Computed values

When interstitial Ag in monoclinic As2Se3 (P21/c) (with the pure elements as reservoirs) is calculated with r2SCAN+rVV10 with HSE06 band edges (remark: a lower state may be missing; not checked against measurements), the defect formation enthalpy with the Fermi energy at midgap is 0.37 eV and the stable charge state q at midgap EF is 1 e.
When Y on Al's site in rhombohedral LaAlO3 (R-3c) (with the pure elements as reservoirs) is calculated with hybrid DFT (HSE06) (remark: a hybrid suits this metal reservoir poorly; not checked against measurements), the defect formation enthalpy with the Fermi energy at midgap is 1.60 eV, the stable charge state q at midgap EF is 0.00 e, the energy of formation for net charge +1 with the electron chemical potential at the VBM is 1.27 eV and the energy of formation for net charge 0 with the electron chemical potential at the VBM is 1.60 eV.
We ran hybrid DFT (HSE06) on an Au(Hf) center in HfZrO4 (No. 4) (chemically ordered alloy, elemental reservoirs (Δμi = 0 for all species)) (remark: a hybrid suits this metal reservoir poorly; not checked against measurements) and found that its defect formation enthalpy with the Fermi energy at midgap is 11.71 eV, its stable charge state q at midgap EF is -1 e, its energy of formation for net charge +1 with the electron chemical potential at the VBM is 11.74 eV, its energy of formation for net charge 0 with the electron chemical potential at the VBM is 13.09 eV, its energy of formation for net charge -1 with the electron chemical potential at the VBM is 14.58 eV and its energy of formation for net charge -2 with the electron chemical potential at the VBM is 17.56 eV.
We ran hybrid DFT (HSE06) on Mn on Al's site in Al4Sb3As (P-43m) (an ordered alloy, with the pure elements as reservoirs) (remark: a hybrid suits this metal reservoir poorly; not checked against measurements) and found that its defect formation enthalpy with the Fermi energy at midgap is 0.09 eV, its stable charge state q at midgap EF is -1 e and its energy of formation for net charge -1 with the electron chemical potential at the VBM is 0.80 eV.
When an Au(Be) center in wurtzite BeO (No. 186) (Δμi = 0 for all elements, relative to the elemental phases) is calculated with rev-vdW-DF2 with HSE06 band edges (remark: not converged with the cell's size; not checked against measurements), the defect formation enthalpy with the Fermi energy at midgap is 9.80 eV and the stable charge state q at midgap EF is -1 e.
When a Gd(Cd) center in wurtzite CdS (No. 186) (Δμi = 0 for all elements, relative to the elemental phases) is calculated with hybrid DFT (HSE06) (remark: the guest's 4f shell is frozen; not checked against measurements), the defect formation enthalpy with the Fermi energy at midgap is -3.30 eV, the stable charge state q at midgap EF is 1 e and the energy of formation for net charge +1 with the electron chemical potential at the VBM is -4.41 eV.
We ran hybrid DFT (HSE06) on Cu on Al's site in InAl3As4 (P-43m) (an ordered alloy, with the pure elements as reservoirs) (remark: not checked against measurements) and found that its defect formation enthalpy with the Fermi energy at midgap is 2.08 eV, its stable charge state q at midgap EF is -2 e, its energy of formation for net charge 0 with the electron chemical potential at the VBM is 2.75 eV, its energy of formation for net charge -1 with the electron chemical potential at the VBM is 3.25 eV and its energy of formation for net charge -2 with the electron chemical potential at the VBM is 4.23 eV.
We ran r2SCAN with HSE06 band edges on Bi on S's site in zinc-blende ZnS (F-43m) (with the pure elements as reservoirs) (remark: not checked against measurements) and found that its defect formation enthalpy with the Fermi energy at midgap is 4.18 eV and its stable charge state q at midgap EF is 0.00 e.
When Bi on Pb's site in galena (PbS) (Fm-3m) (with the pure elements as reservoirs) is calculated with hybrid DFT (HSE06) (remark: not checked against measurements), the defect formation enthalpy with the Fermi energy at midgap is 0.56 eV, the stable charge state q at midgap EF is 1 e and the energy of formation for net charge +1 with the electron chemical potential at the VBM is 0.15 eV.
When a Bi(Se) center in gamma-InSe (No. 160) (at the 3a Wyckoff position, CN = 3 (In), d_avg = 2.65 Å, Δμi = 0 for all exchanged species, referenced to the pure elements) is calculated with hybrid DFT (HSE06) (remark: not checked against measurements), the defect formation enthalpy with the Fermi energy at midgap is 2.06 eV, the stable charge state q at midgap EF is -1 e, the energy of formation for net charge 0 with the electron chemical potential at the VBM is 2.41 eV and the energy of formation for net charge -1 with the electron chemical potential at the VBM is 2.63 eV.
We ran r2SCAN with HSE06 band edges on a Co(Ti) center in rhombohedral Pb2ZrTiO6 (No. 160) (Δμi = 0 for all elements, relative to the elemental phases) (remark: not checked against measurements) and found that its defect formation enthalpy with the Fermi energy at midgap is 6.75 eV and its stable charge state q at midgap EF is -1 e.
When a La(Ga) center in luzonite Ga3AlAs4 (No. 215) (chemically ordered alloy, elemental reservoirs (Δμi = 0 for all species)) is calculated with r2SCAN with HSE06 band edges (remark: not converged with the cell's size; not checked against measurements), the defect formation enthalpy with the Fermi energy at midgap is 0.07 eV and the stable charge state q at midgap EF is 0.00 e.
We ran r2SCAN with HSE06 band edges on interstitial Mo in Al8SbAs7 (F-43m) (an ordered alloy, with the pure elements as reservoirs) (remark: a lower state may be missing; not checked against measurements) and found that its defect formation enthalpy with the Fermi energy at midgap is 2.70 eV and its stable charge state q at midgap EF is 1 e.
When Br on Sb's site in AlSb (F-43m) (with the pure elements as reservoirs) is calculated with hybrid DFT (HSE06) (remark: not checked against measurements), the defect formation enthalpy with the Fermi energy at midgap is 1.57 eV, the stable charge state q at midgap EF is 2 e, the energy of formation for net charge +2 with the electron chemical potential at the VBM is -0.19 eV and the energy of formation for net charge 0 with the electron chemical potential at the VBM is 1.64 eV.
When Ru on Si's site in Si2CN4 (Aea2) (with the pure elements as reservoirs) is calculated with rev-vdW-DF2 with HSE06 band edges (remark: not checked against measurements), the defect formation enthalpy with the Fermi energy at midgap is 6.32 eV and the stable charge state q at midgap EF is 0.00 e.
We ran rev-vdW-DF2 with HSE06 band edges on a Cl(S) center in stibnite Sb2S3 (4c site, 3 antimony neighbours, average distance 2.75 Å, chemical potentials fixed at the pure-element values) (remark: not checked against measurements) and found that its defect formation enthalpy with the Fermi energy at midgap is -0.87 eV and its stable charge state q at midgap EF is 1 e.